{"compound": "BeAlB", "space_group": "F-43m", "system": "(110) surface", "method": "RPBE", "*CO adsorption energy ΔE from RPBE [eV]": -1.34}
{"compound": "La2Rh3Cu", "space_group": "R-3m", "system": "(0001) surface", "method": "RPBE", "*CO adsorption energy ΔE from RPBE [eV]": -2.60}
{"compound": "titanium rhodium silicide (TiRhSi)", "space_group": "Pnma, no. 62", "system": "(210)-oriented surface", "method": "RPBE", "*CO adsorption energy ΔE from RPBE [eV]": -1.464}
{"compound": "CeRh4B4", "space_group": "P42/nmc", "system": "(100) surface, slab: large", "method": "RPBE", "*CO adsorption energy ΔE from RPBE [eV]": -1.986}
{"compound": "AsCd₂Sb₃Sn₂(110) slab", "space_group": "C2, no. 5", "method": "RPBE", "remark": "relaxed again to a volume 9% larger than its try's", "*CO adsorption energy ΔE from RPBE [eV]": -0.04, "*COOH adsorption energy ΔE from RPBE [eV]": 0.08, "E_ads(CO) − E_ads(COOH) (RPBE) [eV]": -0.12}
{"compound": "indium zirconium nitride (InZr₃N₂)", "space_group": "P6₃/mmc, no. 194", "system": "(10-10)-oriented surface", "method": "RPBE", "*CO adsorption energy ΔE from RPBE [eV]": -1.298}
{"compound": "CaMg₄Pd₂ intermetallic", "space_group": "P4₂/mnm, no. 136", "system": "(211)-oriented surface, slab: large", "method": "RPBE", "*CO adsorption energy ΔE from RPBE [eV]": -0.792}
{"compound": "Ti3Rh2Cd3", "space_group": "P-62m", "system": "(10-10) surface", "method": "RPBE", "*CO adsorption energy ΔE from RPBE [eV]": -1.976}
{"compound": "CaIrB", "space_group": "Cmce", "system": "(010) surface, slab: large", "method": "RPBE", "*CO adsorption energy ΔE from RPBE [eV]": -1.829}
{"compound": "spinel Co₂CuS₄(100) slab", "method": "RPBE", "*CO adsorption energy ΔE from RPBE [eV]": -0.78}
{"compound": "Ba₅Ga₅Pb intermetallic", "space_group": "P-6m2, no. 187", "system": "(0001)-oriented surface", "method": "RPBE", "*CO adsorption energy ΔE from RPBE [eV]": -0.57}
{"compound": "indium bismuth telluride (In₂BiTe)", "space_group": "P-3m1, no. 164", "system": "(0001)-oriented surface", "method": "RPBE", "*CO adsorption energy ΔE from RPBE [eV]": -0.01}
{"compound": "YNiGa intermetallic", "space_group": "Pnma, no. 62", "system": "(101)-oriented surface", "method": "RPBE", "*CO adsorption energy ΔE from RPBE [eV]": -1.81}
{"compound": "LuHg₅ intermetallic", "space_group": "Cmmm, no. 65", "system": "(010)-oriented surface", "method": "RPBE", "remark": "relaxed again to a volume 11% larger than its try's", "*CO adsorption energy ΔE from RPBE [eV]": -0.01}
{"compound": "LiNi₄Cu₇ intermetallic", "space_group": "P4mm, no. 99", "system": "(001)-oriented surface", "method": "RPBE", "*CO adsorption energy ΔE from RPBE [eV]": -0.78, "*COOH adsorption energy ΔE from RPBE [eV]": -1.03, "E_ads(CO) − E_ads(COOH) (RPBE) [eV]": 0.25}
{"compound": "palladium tin antimonide (Pd₃Sn₂Sb)", "space_group": "Pnma, no. 62", "system": "(031)-oriented surface", "method": "RPBE", "*CO adsorption energy ΔE from RPBE [eV]": -0.24, "*COOH adsorption energy ΔE from RPBE [eV]": -0.03, "E_ads(CO) − E_ads(COOH) (RPBE) [eV]": -0.21}